DFT results

Within r²SCAN with HSE06 band edges, Be on the B site (Be_{B}) in BiB₂O₄F (P3₂, trigonal) (3a site at (0.02, 0.4, 0.45)) (remark: further charges may be stable) is found to have a FWHM at 300 K of the luminescence from electron capture by a centre of charge 0 of 0.76 eV.
Within r²SCAN with HSE06 band edges, N vacancy in Mg3MoN4 (Pmn21) (site 4b at 0.23 0.68 0.6) (remark: further charges may be stable) is found to have a photoluminescence linewidth at 300 K for recombination of a valence-band hole with the defect in charge state 0 of 0.54 eV.